DFT results

hybrid DFT (HSE06) predicts that alpha-sodium monouranate has a theoretical VBM–CBM gap of 3.86 eV. hybrid DFT (HSE06) gives Zr4N2O5 in I4cm ((110) in-plane biaxial strain of -1%) a theoretical VBM–CBM gap of 3.59 eV. M06-SX gives Pb4Cd2TeSSe4 in C2 (+1.6% biaxial strain in the (100) plane, other dimensions held) a theoretical VBM–CBM gap of 1.06 eV. DFT (r2SCAN) gives Cu2ScLuO2Se2 in P4mm (-4.5% [110] uniaxial strain) a theoretical VBM–CBM gap of 1.51 eV. HSE06+D3 predicts that the gallium bismuth sulfide GaBiS in C2/m has a theoretical VBM–CBM gap of 0.74 eV. hybrid DFT (HSE06) predicts that TaNbZr2Ti4As4 in Amm2 has a theoretical VBM–CBM gap of 0.00 eV. hybrid DFT (HSE06) predicts that NaGaCr2O8 in C2/m has a theoretical VBM–CBM gap of 3.68 eV. hybrid DFT (HSE06) gives the niobium cobalt germanide Nb3Co4Ge4 in Immm (at the lattice parameters of Hf3Co4Ge4) a theoretical VBM–CBM gap of 0.00 eV. hybrid DFT (HSE06) predicts that double perovskite CoCa2TeO6 (ferromagnetic (001) sheets with alternating magnetization) has a theoretical VBM–CBM gap of 3.53 eV. hybrid DFT (HSE06) predicts that the manganese indium nitride Mn2InN in P6_3/mmc (remark: not the ground state) has a theoretical VBM–CBM gap of 0.00 eV. hybrid DFT (HSE06) gives Sn4Ge10SiC in P1 ((001) in-plane biaxial strain of -2.25%) a theoretical VBM–CBM gap of 0.17 eV. hybrid DFT (HSE06) predicts that the tin selenide SnSe3 in P4/nmm has a theoretical VBM–CBM gap of 0.00 eV. hybrid DFT (HSE06) gives DyPdAl2 intermetallic in Cmcm a theoretical VBM–CBM gap of 0.00 eV. r²SCAN+rVV10 predicts that C4H12Cl2CoN20 in P4nc (at 8 GPa) has a theoretical VBM–CBM gap of 1.70 eV. hybrid DFT (HSE06) predicts that IrRhZnAl in P42/mmc has a theoretical VBM–CBM gap of 0.00 eV. hybrid DFT (HSE06) predicts that CaCu2GeS4 in I-42m has a theoretical VBM–CBM gap of 2.58 eV. LDA+U predicts that the rubidium iron chloride RbFeCl3 in Pm-3m (+0.75% [001] uniaxial strain) has a theoretical VBM–CBM gap of 0.00 eV. mBEEF predicts that the ruthenium titanium oxide RuTi2O6 in P312 ((0001) in-plane biaxial strain of -0.75%) has a theoretical VBM–CBM gap of 0.00 eV. hybrid DFT (HSE06) predicts that AlB3P4 in R3m has a theoretical VBM–CBM gap of 0.59 eV. MVS gives C12H14Cl4N4O2Pt in P-1 (at 6 GPa) a theoretical VBM–CBM gap of 1.93 eV. hybrid DFT (HSE06) gives Mg7Bi2 intermetallic in P-31m (at the lattice parameters of In7Bi2) a theoretical VBM–CBM gap of 0.00 eV. DFT (PBEsol) predicts that the indium aluminum selenide In2AlSe4 in I-4 ((001) in-plane biaxial strain of -1.5%) has a theoretical VBM–CBM gap of 0.00 eV. hybrid DFT (HSE06) predicts that the sodium rhodium arsenide NaRhAs in P2_13 has a theoretical VBM–CBM gap of 0.00 eV. hybrid DFT (HSE06) predicts that K4Cs2I5Br in Amm2 has a theoretical VBM–CBM gap of 4.78 eV.